{"compound": "Si2H6(ads) → SiH3SiH2(ads) + H(ads) on acetylacetonate-covered Mo(110) (2.3 ligands/nm²)", "system": "1.75 nm² cell, acac: acetylacetonate", "method": "r2SCAN+rVV10//rev-vdW-DF2", "remark": "the same calculation in rev-vdW-DF2 missed its lab check on clean surfaces' barriers; it may split as it lands; the layer has a lower arrangement that the search missed; further bonds break past the saddle; the top lies below the separated reactants or products", "ETS − EIS, with the adsorbed reactant as initial state [eV]": -0.02}
{"compound": "amorphous Ga2O3", "system": "O atom (bonded to 3 Ga; 3.71 Å from the defect) at an O vacancy (charge 0; the missing O was bonded to 3 Ga; nearest metals Ga at 1.4 Å, Ga at 1.7 Å, Ga at 2.5 Å, Ga at 3.3 Å and Ga at 3.4 Å)", "method": "HSE06 on r2SCAN geometries", "remark": "such values missed their lab check; a learned potential made the glass", "electric quadrupole coupling constant C_Q of the O-17 nucleus [MHz]": 5.64}
{"compound": "OH-terminated α-cristobalite SiO2(101) with 4.9 single Si-OH groups per nm²", "system": "band of the O-H stretch of weakly hydrogen-bonded OH bonded to Si (the lower in wavenumber of 2 such; 2 modes per cell) at the reacting site before the step O-H* + SiMe2(NMe2)2 → O-SiMe2(NMe2)* + HNMe2, supercell cross-section 1.6 nm²", "method": "rev-vdW-DF2", "avg. bond length (stretching bonds) [angstrom]": 0.981}
{"compound": "ordered Hf0.5Zr0.5O2", "space_group": "Pc, No. 7", "system": "complex formed by Ta incorporated on the Hf sublattice and Y incorporated on the Hf sublattice, ordered alloy, ground-state structure in each charge state", "method": "DD-r2SCAN", "remark": "not checked against measurements", "minimum principal component of the elastic dipole tensor for q = 0 (positive = expansive) [eV]": 2.3, "middle principal value of the elastic dipole tensor Pij at q = 0 (positive = expands the crystal) [eV]": 5.1, "P1 in the 0 charge state (elastic dipole principal values ordered P1 ≥ P2 ≥ P3, positive for dilatation of the crystal) [eV]": 7.3}
{"compound": "monoclinic hafnia", "space_group": "P2_1/c, No. 14", "system": "complex formed by In incorporated on the Hf sublattice and the Li interstitial, charge -1, spin 1/2, about C1 symmetry, nucleus: Hf with 7 O at 2.04 to 2.24 Å, 3.31 Å from the atom with the most spin", "method": "HSE", "remark": "hardly checked against measurements for such a metal; this charge is never the stable one; the orbital term is left out, and may be large; the isotropic part lacks core polarization", "¹⁷⁷Hf HFC principal value Aii (lowest in magnitude) [MHz]": 12.3, "¹⁷⁷Hf A-tensor eigenvalue of intermediate magnitude [MHz]": 14.7, "¹⁷⁷Hf A-tensor eigenvalue of largest magnitude [MHz]": 15.0}
{"compound": "uncovered (111) face of iridium", "system": "surface Ir atom (bonded to 9 Ir, and to Al of the adsorbate; level with the adsorbate-free surface's top heavy atom; one of 2 alike) beside the adsorbed product of the step AlMe2(OiPr) → AlMe(OiPr)* + Me*, θ = 0.98 nm⁻²", "method": "RPBE ΔSCF on r2SCAN+rVV10 geometries", "remark": "its lab check passed, but had no case like this; the product may have lower forms", "Ir 4f7/2 core-level binding energy relative to EF (calibrated against one experimental peak) [eV]": 60.26, "ΔBE(Ir 4f7/2) vs. the substrate peak [eV]": -0.55}
{"compound": "Si DB backed by three O atoms near the Si(001)/SiO2 interface", "system": "3.1 Å into the amorphous SiO2 from interface 1, total charge 0, reaction: Si• + H2O → Si-OH + H", "method": "HISS + transition-state theory with a kT/h prefactor", "remark": "one path at one site in one model; the bonds that change differ from those named; the released atom ends up bonded, not free; not checked against measurements", "decadic logarithm of the ZPVE-corrected rate constant of the reverse reaction in s⁻¹ at 125 °C": -8.0, "decadic logarithm of the ZPVE-corrected rate constant of the reverse reaction in s⁻¹ at 400 °C": 0.8}
{"compound": "intermediate in the aqueous cleavage of the Sn-O bond of Sn(OH)3-OGa(OH)2(H2O) (a cluster model of an oxide of In, Ga, Zn or Sn, such as IGZO or ITO) by H3PO4", "system": "3 further explicit waters, etchant at 1 mol/L, a path on which the metal first binds the new group; at this point: with the bond whole and a new group other than water on the metal", "method": "ωB97M-V/SMD//B3LYP-D4", "Sn-O WBO (bond to leaving group)": 0.40, "IAO partial charge of the central Sn [e]": 1.97, "IAO atomic charge on the departing O atom [e]": -0.83}
{"compound": "amorphous Si3N4 surface carrying 4.3 × 10¹⁴ NH2/cm² and 4.3 × 10¹⁴ NH/cm²", "system": "band of the antisymmetric N-H stretch of weakly hydrogen-bonded NH2 bonded to Si (one mode per cell) at the reacting site after the step N-H* + SiMe3(NMe2) → N-SiMe3* + HNMe2, supercell cross-section 1.2 nm²", "method": "GGA-PBEsol", "remark": "not checked against measurements; one small patch, and a learned potential made the glass; the product may have lower forms", "per-cell infrared absorption intensity for light polarized normal to the surface [km/mol]": 1.8}
{"compound": "hafnium diboride", "space_group": "P6/mmm, No. 191", "system": "vacancy-mediated migration of Li, Hf-site substitutional–vacancy pair, vacancy also on the Hf site", "method": "optB86b-vdW on r2SCAN geometries", "remark": "not checked against measurements; activation energies built on it missed their lab check", "migration energy in the (001) plane [eV]": 4.86, "Em (3D), upper bound [eV]": 8.76, "highest transition-state energy among the impurity hops, referenced to the ground-state impurity–vacancy complex [eV]": 1.45}
{"compound": "reactant complex of the gas-phase reaction Ru(C2H5)Cp(CO)2 + Si(OH)(OSiH3)3 → Ru(C2H5)(OH)(CO)2 + Si(OSiH3)3(cyclo[CHCHCHCHCH])", "system": "singlet; second reactant: a molecular model of a lone silanol; surface modeled: silica", "method": "ωB97X-D3(BJ)", "length of the Ru–C bond that is cleaved in the reaction [angstrom]": 2.24, "Ru-C Mayer bond order (bond broken by the reaction)": 1.91, "length of the Si–O bond that is cleaved in the reaction [angstrom]": 1.63, "Si-O Mayer bond order (bond broken by the reaction)": 1.29, "Ru–O distance (bond formed in the reaction) [angstrom]": 3.59, "MBO(Ru–O) for the bond formed during the reaction": 0.00}
{"compound": "amorphous La2O3 with one added Ir atom", "system": "εF = Eg/2, referenced to the VBM", "method": "HSE06 on r2SCAN geometries", "remark": "not checked against measurements; a learned potential made the glass", "equilibrium charge state [e]": 2}